Task: estimate the ωB97X-D3(BJ) result for gaseous TiFCl3 (name: trichlorofluorotitanium).
Answer: distance between Ti and F 1.732 Å, distance from central Ti to ligand Cl 2.162 Å, θ(Cl–Ti–Cl) 110 degrees and θ_Cl-Ti-F 109 degrees

Task: estimate the PBE0-D3(BJ) result for gaseous TiF4(NCMe) (NCMe: acetonitrile).
Answer: interatomic distance between the central titanium atom and the fluorine atom of the ligand 1.752 Å, interatomic distance between the central titanium atom and the nitrogen atom of the ligand 2.329 Å, q$_{IAO}$ of the central Ti 1.75 e and q$_{Bader}$(Ti), central atom 2.50 e

Q: What does ωB97X-D3(BJ) give for the insertion reaction TiF$_{4}$ + SiCl$_{2}$ → Ti(SiCl$_{2}$F)F$_{3}$ in the gas phase?
A: The Ti–F distance in the product (broken bond) is 3.49 Å, the residual Ti···F Mayer bond order in the product after cleavage of that bond is 0.03, the r(Ti–Si) for the bond formed in the product is 2.54 Å, the Ti–Si Mayer bond order in the product (new bond) is 0.93, the r(Si–F) for the bond formed in the product is 1.59 Å and the Si–F Mayer bond order in the product (new bond) is 1.17.

Q: What does ωB97X-D3(BJ) give for gaseous TiF(OH)⁺ (doublet, cation of: fluoro(hydroxo)titanium)?
A: The distance between Ti and F is 1.740 Å, the distance between Ti and O is 1.738 Å and the θ_F-Ti-O is 139 degrees.